First-principles data

| Compound | Symmetry | System | Functional | Remark | Result |
|---|---|---|---|---|---|
| 2H-AlN | - | Zr-Ca pair (Zr_Al–Ca_Al), charge +1, spin 1/2, about C1 symmetry, nucleus: Ca with 5 N at 2.16 to 2.76 Å, part of the defect, 2.19 Å from the atom with the most spin | DD-PBE0 on HSE06 geometries | the sign means little, as η is near 1 | ⁴³Ca quadrupolar coupling constant CQ 2.98 MHz |
| α-Al2O3 | R-3c | Si-Ca pair (Si_Al–Ca_Al), charge +2, spin 1, about C1 symmetry, nucleus: Ca with 6 O at 2.07 to 2.35 Å, part of the defect, 4.13 Å from the atom with the most spin | HSE | - | ⁴³Ca quadrupolar coupling constant CQ 4.11 MHz; asymmetry of the EFG tensor 0.73; atomic spin population (Voronoi partitioning) 0.028 electrons; s contribution to the site's PAW-sphere spin magnetisation 0.007 electrons; local p-channel spin population (PAW-sphere projection) 0.010 electrons; atomic d spin population ρd (PAW sphere) 0.017 electrons |